[r²SCAN with HSE06 band edges] ZnMgO2 (space group Pmc2_1, no. 26), molybdenum-on-magnesium substitution (Mo_Mg), alloy with ordered site occupancies (remark: a further charge may be stable): most positive stable charge state = 4 e, lowest stable charge state = 1 e
[HSE06 hybrid DFT] Aurivillius-phase strontium bismuth tantalate (space group Cmc2_1, no. 36), cerium-on-strontium substitution (Ce_Sr) (remark: a further charge may be stable; not checked against measurements): most positive stable charge state = 2 e, lowest stable charge state = 0.00 e
[DD-RSH-CAM] zinc-blende cadmium telluride (space group F-43m, no. 216), palladium at an interstitial site (Pd_i) (remark: a lower state may be missing; a further charge may be stable; this method missed its lab check): most positive stable charge state = 1 e, lowest stable charge state = 0.00 e
[DD-RSH-CAM] hawleyite (cadmium sulfide), platinum-on-cadmium substitution (Pt_Cd): most positive stable charge state = 1 e, lowest stable charge state = -1 e
[DD-RSH-CAM] AlSb (aluminum antimonide) (space group F-43m, no. 216), potassium-on-aluminum substitution (K_Al) (remark: a further charge may be stable): most positive stable charge state = 0.00 e, lowest stable charge state = -2 e
[HSE06 hybrid DFT] As2Se3 (arsenic triselenide) (space group C2/m, no. 12), silver-on-arsenic substitution (Ag_As), at the 4i position with 6 Se nearest neighbours at 2.68 Å on average (remark: a further charge may be stable; this method missed its lab check): most positive stable charge state = 0.00 e
[HSE06 hybrid DFT] zinc-blende indium antimonide, silver at an interstitial site (Ag_i) (remark: a lower state may be missing; this method missed its lab check): most positive stable charge state = 1 e, lowest stable charge state = 0.00 e
[HSE06 hybrid DFT] Al3InAs4 (space group P-43m, no. 215), cobalt-on-indium substitution (Co_In), alloy with ordered site occupancies (remark: this method missed its lab check): most positive stable charge state = 0.00 e, lowest stable charge state = -1 e
[r²SCAN+rVV10 with HSE06 band edges] 2H-MoTe2 (space group P63/mmc), Li on Mo's site (remark: a charge may not be stable): most positive stable charge state = 1 e, lowest stable charge state = -3 e
[HSE06 hybrid DFT] Al3YN4 (space group Cm, no. 8), lithium at an interstitial site (Li_i), alloy with ordered site occupancies (remark: a lower state may be missing; this method missed its lab check): most positive stable charge state = 1 e, lowest stable charge state = 0.00 e
[DD-RSH-CAM] Al8SbAs7 (space group F-43m, no. 216), titanium at an interstitial site (Ti_i), alloy with ordered site occupancies (remark: a lower state may be missing; a further charge may be stable; this method missed its lab check): most positive stable charge state = 2 e, lowest stable charge state = 0.00 e
[r²SCAN with HSE06 band edges] Si2CN4 (silicon carbodiimide nitride) (space group Aea2, no. 41), gallium-on-carbon substitution (Ga_C) (remark: a further charge may be stable; this method missed its lab check): most positive stable charge state = 0.00 e